DFT results

According to DD-PBE0 on HSE06 geometries, the Hg<sub>Al</sub> defect in aluminium nitride (charge 0, spin 1/2, about C3v symmetry, nucleus: Al with 4 N at 1.89 to 1.92 Å, 7.17 Å from the atom with the most spin) has a quadrupole coupling constant C<sub>Q</sub>(²⁷Al) of 2.62 MHz and a Voronoi spin population of the atom of 0.003 electrons.